We ran HSE06 on r²SCAN geometries on an O atom (neighbours Ga at 1.84 Å (which has 4 O), Ga at 1.86 Å (4 O), Zn at 2.06 Å (4 O); 3.56 Å from the defect) at an O vacancy holding one H (charge -1; as H on metal; the missing O was bonded to 2 In, 1 Ga and 1 Zn; nearest metals Ga at 1.8 Å, Zn at 1.9 Å, In at 2.3 Å, In at 3.5 Å and In at 3.6 Å) in amorphous InGaZnO4 (cooled at 270 K/ps) (remark: such values missed their lab check; a learned potential made the glass; metals trap two of the electrons, and in HSE06 such forms are almost never as stable as charge +1; includes a lasting rearrangement of the glass) and found that its quadrupole coupling C_Q of ¹⁷O is 4.33 MHz and its field-gradient asymmetry η is 0.61.